polar o-phase (Pca21) Hf0.5Zr0.5O2 (010) film with 6 layers of metal ions and vacuum on both sides, polar axis c, Hf and Zr in alternate planes, 2×1 cell, bare, doped with 1 La for Hf and 1 interstitial H per 53 Å² cell, dopants in the outermost cation layer by r2SCAN on r2SCAN+rVV10 geometries (remark: the same calculation in r2SCAN+rVV10 missed its lab check; the doped film is only metastable with the dopants in the middle; includes a lasting rearrangement of the host with the dopants in the middle) -> La segregation energy with respect to the middle of the slab (negative values favour segregation) -1.760 eV per La
7-cation-layer free-standing (0001) slab of hexagonal wurtzite AlN (P63mc), 2×2 cell, with 3 × (OH⁻ added on the positive face and H⁺ added on the negative face), doped with 1 La for Al per 33 Å² cell, dopants in the outermost cation layer at the polarization's positive face by PBEsol on r2SCAN+rVV10 geometries (remark: the same calculation in r2SCAN+rVV10 missed its lab check; includes a lasting rearrangement of the host) -> La segregation energy with respect to the middle of the slab (negative values favour segregation) -4.774 eV per La
freestanding (001)-oriented antipolar Pbca ZrO2 thin film with a thickness of 6 cation layers, indexed on a 10.1 × 5.3 × 5.1 Å cell, bare, doped with 2 La for Zr and 1 O vacancy per 53 Å² cell, dopants in the second cation layer by r2SCAN on r2SCAN+rVV10 geometries (remark: the same calculation in r2SCAN+rVV10 missed its lab check; the doped film is only metastable with the dopants in the middle) -> La segregation energy with respect to the middle of the slab (negative values favour segregation) -0.671 eV per La